1. Al3Ni2Pd [P4/mmm], (110) surface plane, 4.1 Å thick: hybrid DFT (HSE06) DOS near E_F (about ±0.2 eV) 0.409 states/eV per atom
2. AgCa2Cl6Li [R3], neutral silver self-interstitial, periodic cell with 30 atoms: DFT (PBEsol) (remark: doubtful) total spin moment per cell 0.126 μ_B, largest local spin magnetic moment μ_spin 0.031 μ_B
3. Al4HfZr2C6 [R-3m]: hybrid DFT (HSE06) DOS near E_F (about ±0.4 eV) 0.117 states/eV per atom
4. ClSbSe [P21/m], neutral antisite selenium on the antimony sublattice, periodic cell with 24 atoms: HSE06+D3(BJ) calculated highest occupied to lowest unoccupied eigenvalue gap 0.510 eV, total spin moment per cell 1 μ_B, largest local spin magnetic moment μ_spin 0.259 μ_B
5. Ga5P4Sb [Cm]: r2SCAN+D3(BJ) calculated width of the largest electronic gap close to E_F 0.243 eV, calculated highest occupied to lowest unoccupied eigenvalue gap 0.243 eV
6. Al6IrNi3Pt2 [P4mm], neutral vacancy on the nickel sublattice (next to 8 Al), periodic cell with 48 atoms: TM DOS near E_F (about ±0.4 eV) 0.373 states/eV per atom
7. SeZn [R3m], silver on the zinc site (site 1 of 3), 1/12 substitution: DFT (r2SCAN) lattice constant a 4.002 Å, c 29.84 Å, average bond length at the dopant site (4 nearest neighbors) 2.575 Å, volume change per atom 1.086 %
8. Au3Ba2Cu [Fmmm], neutral interstitial hydrogen atom, relative to the pure elements, supercell of 36 atoms: DFT (r2SCAN) formation energy -0.11 eV
9. SSb2Te2, nanosheet: TASK (remark: doubtful) ionization potential (IP) 5.58 eV
10. Li2NbSe4V [P-6m2]: vdW-DF3-opt1 calculated direct band gap 0.561 eV
11. Ga3B4P7 [I-4m2], Ge substituting for Ga (site 2 of 2), 16.7% Ge: DFT (r2SCAN) lattice constant a 3.441 Å, c 35.47 Å, average bond length at the dopant site (4 nearest neighbors) 2.305 Å, volume change per atom -0.321 %
12. BrCl3Cs2Sn [I4mm], (100) surface plane, 11.0 Å thick: HISS+SOC EA 2.11 eV
13. Cu2MgSnTe4 [I-42m], niobium on the tin site, 1/4 substitution: hybrid DFT (HSE06) (remark: doubtful: it includes the strain energy of another functional's geometry) energy of substitution 0.70 eV
14. CrIr2 [P-62m], (10-10) surface plane, 6.2 Å thick: TM (remark: doubtful: it includes the strain energy of another functional's geometry) E_surf 3.11 J/m2
15. SnSi4C2Ge3 [Imm2], (100) surface, 5.2 Å film: GAM work function Φ 4.38 eV
16. C49 Si2Zr, scandium on the zirconium site, x_Sc = 25%: rev-vdW-DF2 (remark: doubtful: the average over energy may be far from the value at the Fermi level itself, and can even change the other way) DOS near E_F (about ±0.4 eV) 0.205 states/eV per atom
17. S8V5 [C2/m], gallium on the sulfur site (site 2 of 3), 1/16 substitution: HSEsol DOS near E_F (about ±0.4 eV) 0.021 states/eV per atom, spin polarisation of the electronic states near the Fermi level 82.20 %, total spin moment per cell 21 μ_B, largest local spin magnetic moment μ_spin 2.305 μ_B
18. AlGaSc [Pnma], (100) surface plane, 9.9 Å thick: DFT (PBEsol) DOS near E_F (about ±0.2 eV) 0.773 states/eV per atom
19. SSeTeZn3 [Imm2], (100) surface plane, 8.1 Å thick: hybrid DFT (HSE06) ionization potential (IP) 5.84 eV
20. BeHgS2 [Pmn21], (010) surface plane, 7.6 Å thick: DFT (LDA) (remark: doubtful: it includes the strain energy of another functional's geometry) E_surf 0.54 J/m2
21. NiTi [P21/m], (001) surface, 13.9 Å film: rMS-RPBEl calculated bandgap energy 0.00 eV; vs experiment: bulk NiTi (martensite, P21/m): band gap 0 eV (metallic, no gap)
22. Ba2Ge2RhRu [P-4m2], neutral vacancy on the rhodium sublattice, periodic cell with 24 atoms: hybrid DFT (HSE06) DOS near E_F (about ±0.4 eV) 0.485 states/eV per atom
23. L21 AlMnRh2, (110) surface plane, 6.3 Å thick: r2SCAN+rVV10 total magnetic moment per atom 1.14 μB/atom
24. AlAuHfNi [P-3m1], (10-10) surface plane, 3.7 Å thick: HISS DOS near E_F (about ±0.2 eV) 0.484 states/eV per atom
25. SeTi3 [Cmcm], (010) surface plane, 4.7 Å thick: MACE-MPA-0 (machine-learned potential) E_surf 1.51 J/m2
26. Ti3FeRh2 [P4/mmm], (110) surface, 6.2 Å film: hybrid DFT (HSE06) work function Φ 4.44 eV
27. C2SiZr4 [Cmcm]: DFT (PBEsol) bulk elastic modulus 172 GPa
28. Cu2Pt [P-3m1]: SevenNet-l3i5 (machine-learned potential) volume per atom 13.4 Å³/atom
29. CoF6K2 [Fm-3m]: rSCAN calculated bandgap energy 0.72 eV
30. CrF6La [Fm-3m], (001) surface plane, 4.2 Å thick: PBEsol+U total magnetic moment per atom 0.38 μB/atom
31. SrHfO3 [Pnma], Y substituting for Sr, 1 in 8: DFT (PBEsol) energy of substitution 1.18 eV
32. beta-Ni2O7P2, (110) surface plane, 5.0 Å thick: DFT (r2SCAN) (remark: not the ground state) ionization potential (IP) 7.08 eV